DFT results

Calculations on SiF3I adsorbed on Co/Si-terminated CoSi2(110) with r2SCAN+rVV10//rev-vdW-DF2 (remark: the same calculation in rev-vdW-DF2 missed its lab check) yield an adsorption energy (negative if bound) of -0.57 eV and a formation energy (against HF(g), SiH4(g), HI(g) and H2(g)) of -5.30 eV. With r2SCAN+rVV10, we obtain for pyrrole adsorbed on bare monoclinic HfO2(-111) (coverage 0.76 per nm², intact) an adsorption energy (negative if bound) of -1.34 eV. With RPBE//rev-vdW-DF2, we obtain for CO(ads) on NiAl(100) with Al termination (remark: the same calculation in rev-vdW-DF2 missed its lab check) an adsorption energy (negative if bound) of -1.10 eV and a formation energy (against CH4(g), H2O(g) and H2(g)) of 1.62 eV. Calculations on NO(ads) on Rh(111) with an initial EtCp coverage of 1.9 per nm² (1.57 nm² cell) with r2SCAN+rVV10//rev-vdW-DF2 (remark: the same calculation in rev-vdW-DF2 missed its lab check on clean surfaces; the slab's lower magnetic state isn't used) yield an adsorption energy (negative if bound) of -2.89 eV. With optB88-vdW//rev-vdW-DF2, we obtain for N2* on Al/Cu-terminated θ-CuAl2(101) (remark: the same calculation in rev-vdW-DF2 missed its lab check) an adsorption energy (negative if bound) of -0.12 eV and a formation energy (against NH3(g) and H2(g)) of 1.43 eV. With r2SCAN+rVV10, we obtain for CH4 adsorbed on β-Si3N4(0001) with 6.0 Si-H and 6.0 NH per nm² (coverage 0.67 per nm², intact) (remark: not checked against measurements) an adsorption energy (negative if bound) of -0.17 eV. With ωB97M-V//r2SCAN+rVV10, we obtain for EtSH adsorbed on Ge(110), with one H on each top Ge atom (coverage 0.74 per nm², intact) (remark: not checked against measurements) an adsorption energy (negative if bound) of -0.33 eV. Calculations on SiH2I2 on Si-terminated Mo3Si(110) with 3.0 preadsorbed CO per nm² (1.35 nm² cell) with rev-vdW-DF2 (remark: this method missed its lab check on clean surfaces; it may split as it lands) yield an adsorption energy (negative if bound) of -1.81 eV. With r2SCAN+rVV10//rev-vdW-DF2, we obtain for Ru(CO)5 on Ru(0001) with 5.0 preadsorbed O atoms per nm² (1.59 nm² cell) (remark: the same calculation in rev-vdW-DF2 missed its lab check on clean surfaces; a ligand is bound by another atom than usual; an adsorbed state may be short-lived) an adsorption energy (negative if bound) of -4.37 eV. With RPBE//rev-vdW-DF2, we obtain for Al(CH3)3 on Mo(110) with 5.3 preadsorbed Cl atoms per nm² (1.12 nm² cell) (remark: the same calculation in rev-vdW-DF2 missed its lab check on clean surfaces; an adsorbed state may be short-lived) an adsorption energy (negative if bound) of 0.53 eV and a change in adsorption energy from the clean surface (positive if weaker) of 1.10 eV. Calculations on HF on the Si-terminated PtSi(011) surface (axes b < a < c) with a precoverage of 5.1 F per nm² (1.58 nm² cell) with RPBE//rev-vdW-DF2 (remark: the same calculation in rev-vdW-DF2 missed its lab check on clean surfaces) yield an adsorption energy (negative if bound) of -0.01 eV and a change in adsorption energy from the clean surface (positive if weaker) of 0.03 eV. Calculations on Ti(OiPr)4 adsorbed on fluorinated monoclinic ZrO2(-111), with 18.0 F per nm² (coverage 0.56 per nm², intact) with rev-vdW-DF2//r2SCAN+rVV10 (remark: not checked against measurements; the surface is metastable, as it has a lower form; a bond of the surface opens) yield an adsorption energy (negative if bound) of -1.91 eV. Calculations on (CH3)3CNH2 on CH2CHCH2/Ir(111) at a precoverage of 2.9 CH2CHCH2/nm² (1.03 nm² cell) with RPBE//rev-vdW-DF2 (remark: the same calculation in rev-vdW-DF2 missed its lab check on clean surfaces) yield an adsorption energy (negative if bound) of 0.79 eV and a change in adsorption energy from the clean surface (positive if weaker) of 1.21 eV. Calculations on ZrCl4-adsorbed slab of hydroxylated tetragonal SrTiO3(001), SrO-ended, with 3.3/nm² OH bridging pairs of Sr and 3.3/nm² lattice OH (coverage 0.83 per nm², intact) with r2SCAN+rVV10 (remark: not checked against measurements; the real surface's reconstruction is left out; the surface is metastable, as it has a lower form; a bond of the surface opens) yield an adsorption energy (negative if bound) of -4.11 eV. Calculations on I adatom on the Si-terminated (011) facet of IrSi, with lattice parameters b < a < c and 8.3 I atoms per nm² preadsorbed (1.57 nm² cell) with optB88-vdW//rev-vdW-DF2 (remark: the same calculation in rev-vdW-DF2 missed its lab check on clean surfaces; the layer rearranges into a higher form than its reference, and a lower one may exist) yield an adsorption energy (negative if bound) of -1.12 eV and a change in adsorption energy from the clean surface (positive if weaker) of 1.44 eV. With RPBE//rev-vdW-DF2, we obtain for CH3(ads) on Si-terminated t-MoSi2(112) (I precoverage = 5.6 nm⁻²) (1.24 nm² cell) (remark: the same calculation in rev-vdW-DF2 missed its lab check on clean surfaces; the surface itself rearranges; the search may have missed a lower arrangement of the layer) an adsorption energy (negative if bound) of -1.18 eV and a change in adsorption energy from the clean surface (positive if weaker) of 1.31 eV. With r2SCAN+rVV10//rev-vdW-DF2, we obtain for a NbI5 adsorbate on Si-terminated NbSi2(10-12) bearing 9.8 H atoms nm⁻² (1.53 nm² cell) (remark: the same calculation in rev-vdW-DF2 missed its lab check on clean surfaces; the surface itself rearranges; the layer rearranges into a higher form than its reference, and a lower one may exist) an adsorption energy (negative if bound) of -2.18 eV. With RPBE//rev-vdW-DF2, we obtain for AlH(CH3)2 on Al-terminated RuAl(100) with 6.5 preadsorbed CH3 per nm² (1.07 nm² cell) (remark: the same calculation in rev-vdW-DF2 missed its lab check on clean surfaces) an adsorption energy (negative if bound) of 0.30 eV and a change in adsorption energy from the clean surface (positive if weaker) of 1.59 eV. Calculations on Si2H6/fluorinated rutile-TiO2(110) (F_t 5.2 nm⁻², F_br 5.2 nm⁻²) (coverage 0.87 per nm², intact) with rev-vdW-DF2//r2SCAN+rVV10 (remark: not checked against measurements; depends on the slab's thickness; the surface is metastable, as it has a lower form; at best metastable, as a reacted form is lower in r2SCAN+rVV10) yield an adsorption energy (negative if bound) of -0.23 eV. With RPBE-D3//r2SCAN+rVV10, we obtain for AlEt3 adsorbed on bare In0.5Ga0.5As(110) (coverage 0.69 per nm², intact) (remark: the same calculation in r2SCAN+rVV10 missed its lab check; the alloy is an ordered stand-in; counts from the monomer, though the vapour can be largely dimers) an adsorption energy (negative if bound) of -1.24 eV. With vdW-DF2, we obtain for (CH3C5H4)Pt(CH3)3 adsorbed on a bare Al(111) slab (coverage 0.91 per nm², intact) (remark: the same calculation in r2SCAN+rVV10 missed its lab check; at best metastable, as a reacted form is lower in r2SCAN+rVV10) an adsorption energy (negative if bound) of -0.52 eV. Calculations on BF3 adsorbed on bare Pd(111) (coverage 0.95 per nm², intact) with rev-vdW-DF2 (remark: the same calculation in r2SCAN+rVV10 missed its lab check) yield an adsorption energy (negative if bound) of -0.21 eV. With ωB97M-V//r2SCAN+rVV10, we obtain for pyridine adsorbed on fluorinated wurtzite ZnO(0001), with 5.6 bridging F per nm² (coverage 0.92 per nm², intact) (remark: not checked against measurements; the slab has an unscreened polarization field; a bond of the surface opens) an adsorption energy (negative if bound) of -1.49 eV. Calculations on GaMe3 adsorbed on bare Re(0001) (coverage 0.95 per nm², intact) with rev-vdW-DF2 (remark: the same calculation in r2SCAN+rVV10 missed its lab check; at best metastable, as a reacted form is lower in r2SCAN+rVV10) yield an adsorption energy (negative if bound) of -1.48 eV.